Computed values

[r2SCAN+rVV10] a-Ga17.8Si10.5Sn8O63.7 (remark: a learned potential made the glass): ρ = 4.554 g/cm³, Young's modulus = 92.8 GPa, mean cationic coordination number ⟨CN⟩ = 4.65, average bond distance = 1.873 Å, formation energy = -2.19 eV per atom
[r2SCAN] iron-zirconium-boron amorphous alloy (62 at.% Fe, 18 at.% Zr and 20 at.% B) (remark: a learned potential made the glass): ρ = 7.085 g/cm³, average bond distance = 2.588 Å, formation energy = -0.0339 eV per atom
[r2SCAN+rVV10] a-Ge11.1Zn10.7Sn8.9Si6.3O63.1 (remark: a learned potential made the glass): ρ = 4.828 g/cm³, Young's modulus = 86.3 GPa, mean cationic coordination number ⟨CN⟩ = 4.65, average bond distance = 1.905 Å, formation energy = -1.91 eV per atom
[r2SCAN+rVV10] amorphous arsenic-antimony-selenium (25 at.% As, 38 at.% Sb and 37 at.% Se) (remark: a learned potential made the glass): ρ = 5.344 g/cm³, Young's modulus = 24.5 GPa, ⟨CN⟩ = 2.74, average bond distance = 2.646 Å, formation energy = -0.0492 eV per atom